First-principles data

According to rev-vdW-DF2, Pt(cyclo-C(CH2)CHCHCHCH)(CH3)3 adsorbed on the Pt(111) surface (remark: an adsorbate's ring lies on the surface, and has nearly left its metal) has a shortest bond from adsorbate Pt to surface Pt of 2.66 Å, a shortest bond from adsorbate C to surface Pt of 2.07 Å, a longest C-C bond length within the adsorbate of 1.50 Å and a longest Pt-C bond length within the adsorbate of 2.23 Å.